Computed values

hybrid DFT (HSE06) predicts that aluminum-substituted tetragonal HfO2 (P42/nmc) with a cation doping level of 12.5%, a compensating vacancy concentration of 3.12% of O sites and sequential dopant filling of adjacent cation layers parallel to (010) of the ferroelectric phase (variable-cell relaxation to zero stress, Hf28Al4O62 supercell) (remark: the same calculation in r2SCAN+rVV10 missed its lab check; the tetragonal cell is distorted, and is tetragonal only on average) has a mean static dielectric constant at fixed strain of 28.0, a lowest principal clamped static permittivity ε^S of 23.5, an intermediate principal static dielectric constant at constant strain of 29.2 and a largest principal static dielectric constant at fixed strain of 31.5.
DFT (LDA) predicts that tetragonal (P42/nmc) HfO2 with Gd on 6.25% of the cation sites and compensating vacancies on 1.56% of the O sites (clamped to the polar phase's (111) plane at -1% biaxial strain, in its own lowest orientation, one quasi-random Hf30Gd2O63 cell) (remark: the same calculation in r2SCAN+rVV10 missed its lab check; the tetragonal cell is distorted, and is tetragonal only on average) has a mean static dielectric constant at fixed strain of 31.2, a static ε_zz at fixed strain, z along the film normal and the fourfold axis at about 55° to z of 31.4, a lowest principal clamped static permittivity ε^S of 21.6, an intermediate principal static dielectric constant at constant strain of 34.0 and a largest principal static dielectric constant at fixed strain of 38.0.